With GGA-PBEsol, we obtain for Mg2Y3 in P4/mmm (at 4.5 GPa) a reflectance R at λ = 589 nm of 56.47 %, a n(589 nm) of 2.927, an extinction coefficient κ (λ = 589 nm) of 3.387 and an extinction coefficient κ (λ = 193 nm) of 1.717.
With HSE06+BSE, we obtain for tetragonal SrTa₂O₆ (strontium metatantalate) in P4/mmm, no. 123 ((001)-plane biaxial strain: +1%) a reflectance R at λ = 589 nm of 15.85 % and a n(589 nm) of 2.323.